First-principles data

| compound | symmetry | system | method | result |
|---|---|---|---|---|
| V3S4 (11-20) | P6_3/m | top layer a half-occupied layer of S, then V | r2SCAN | local magnetic moment of the topmost V atoms 1.65 μ_B |
| Pd2CeAs2 (001) | I4/mmm | top layer a half-occupied layer of Pd, then As | r2SCAN | local magnetic moment of the topmost Ce atoms 0.92 μ_B |